crystal, symmetry, case, theory, remark, isotropic ⁷⁵As hyperfine coupling a [MHz], axial ⁷⁵As hyperfine coupling b (A∥ = a + 2b) [MHz]
α-quartz O2Si, -, "arsenic–tin defect pair (As_Si–Sn_Si), charge 0, spin 1/2, about C1 symmetry, nucleus: As with 4 O at 1.74 to 1.83 Å, part of the defect and with the most spin", DD-PBE0 on HSE06 geometries, this charge is never the stable one; the isotropic part lacks core polarization, 4292, 110
zinc-blende GaAs, F-43m, "Ga on As's site next to Ga on As's site, charge 0, spin 1, about Cs symmetry, nucleus: As with 4 Ga at 2.45 to 2.47 Å, 3.98 Å from the atom with the most spin", r2SCAN on HSE06 geometries, the ground state is unsure; the isotropic part lacks core polarization; in a test radical the isotropic part was over 25% off the all-electron value, 16.9, 9.82
wurtzite GaN, -, "arsenic–iron defect pair (As_N–Fe_Ga), charge -1, spin 2, about C1 symmetry, nucleus: As with 3 Ga at 2.26 Å and 1 Fe at 2.31 Å, part of the defect, 2.31 Å from the atom with the most spin", PBEsol on HSE06 geometries, the isotropic part lacks core polarization; in a test radical the isotropic part was over 25% off the all-electron value, 84.3, 4.37